slab model of the antipolar orthorhombic Pbca Hf0.5Zr0.5O2 (001) surface (free-standing, 4 cation layers), 10.0 x 5.2 x 5.1 Å reference cell for hkl, interleaved Hf and Zr planes, uncovered surfaces by r²SCAN+rVV10 (remark: not checked against measurements) => tensile (+) or compressive (−) surface stress along the cell's 5.24 Å axis 0.58 N/m, diagonal component of the surface stress tensor perpendicular to the 5.24 Å lattice vector (tension taken as positive) 0.84 N/m, absolute shear surface stress along the 5.24 Å lattice vector 0.00 N/m
slab model of the antipolar orthorhombic Pbca ZrO2 (010) surface (free-standing, 6 cation layers), orientation referred to a 10.1 Å × 5.3 Å × 5.1 Å cell, in-plane strain ε_xx = ε_yy = +3%, uncovered faces by r²SCAN+rVV10 (remark: not checked against measurements; it may have no barrier to the lower form; only metastable) => tensile (+) or compressive (−) surface stress along the cell's 5.24 Å axis -5.46 N/m, diagonal component of the surface stress tensor perpendicular to the 5.24 Å lattice vector (tension taken as positive) -3.67 N/m, absolute shear surface stress along the 5.24 Å lattice vector 1.21 N/m